Simulation summary

crystal, system, functional, remark, "reaction energy (from the separated reactants to the adsorbed products, before desorption) [eV]"
"zinc-blende ZnS(110), one H₂S per outermost Zn, one in three present as SH + H", "etch step *Zn + *SH + HF(g) + H2O(g) → *Zn-F + H2O(g) + H2S(g) (HF turning SH into H2S, with H2O as the proton's relay), cell area 1.22 nm²", ωB97M-V//r2SCAN+rVV10, not checked against measurements; the product is barely a minimum; the reference surface relaxed to a lower form, 0.20